Simulation summary

Cd3ZnSe4 (P3m1) by DFT (PBEsol) → average volume per atom 26.6 Å³/atom
CuPt-ordered InGaSb₂, -2.4% isotropic strain within the (0001) plane by DFT (PBE) → elastic strain energy 11.14 meV/atom, average in-plane stress (σxx + σyy)/2 (tensile > 0) -2.287 GPa
Ba₂TiTaO₆ (P4/mmm, No. 123), +2.4% uniaxial strain parallel to [001] by r2SCAN meta-GGA → average Poisson strain -0.513 %
AuBiSe2 (P3m1) by DFT (PBE) → DOS near EF (about ±0.2 eV) 0.256 states/eV per atom, Fermi-surface average of vF 4.391 10⁵ m/s
Sc₂InN₃ (P-3m1, No. 164), -1% uniaxial strain parallel to [0001] by DFT (PBEsol) (remark: doubtful) → hole conductivity effective mass (directional harmonic mean) 0.400 m₀
HgZnSe₂ (P3m1, No. 156), with the lattice vectors of HgZnS₂ by DFT-LDA (remark: without LO-TO splitting) → maximum zone-center phonon frequency (no LO-TO splitting) 279 cm-1
2H-SnS₂ (P-3m1, No. 164) by GW (G0W0 from PBE) → theoretical lowest direct band-gap energy E_dir 2.632 eV; vs lab value: smallest direct gap = 2.88 eV (CdI2 type, single crystal, forbidden direct transitions, optical absorption)
MnZnSe2 (P3m1), -2.4% biaxial strain in the (11-20) plane by AM05 → largest local spin magnetic moment μ_spin 4.629 Bohr magnetons, elastic strain energy 6.678 meV/atom, average in-plane stress (σxx + σyy)/2 (tensile > 0) -1.754 GPa
CsCl-type CaPd (Pm-3m, No. 221) by PET-MAD-S 1.6 (machine-learned potential) → bulk modulus 63 GPa
NaCl-type HfC, -1% isotropic strain within the (001) plane by DFT (PBE) → average volume per atom 12.3 Å³/atom
HgZnS₂ (P6₃mc, No. 186), +2.4% uniaxial strain parallel to [11-20] by r2SCAN meta-GGA → elastic strain energy 2.292 meV/atom, axial stress under uniaxial loading (tensile positive) 1.349 GPa
Rb₂VPAs (Immm, No. 71) by DFT (PBEsol) → total density of states (TDOS) at EF 0.411 states/eV per atom, spin polarisation of the electronic states near the Fermi level 26.59 %, largest local spin magnetic moment μ_spin 1.751 Bohr magnetons
Hf₂TiS₃Se₃, atomically thin sheet, +3% equibiaxial in-plane strain by DFT (PBE) (remark: doubtful) → conduction band minimum below the vacuum level 5.30 eV
Ga₄SbP₃ (P-43m, No. 215) by HSE06@PBE → theoretical VBM–CBM gap 1.04 eV
In₄GaP₄As (Cm, No. 8), -2% isotropic strain within the (001) plane by HSE06@PBE (remark: doubtful: the k-mesh, or the interpolation on it, may be too coarse) → theoretical lowest direct band-gap energy E_dir 1.215 eV
ScAlO₃ (Cm, No. 8) by r2SCAN meta-GGA (remark: without LO-TO splitting) → maximum zone-center phonon frequency (no LO-TO splitting) 813 cm-1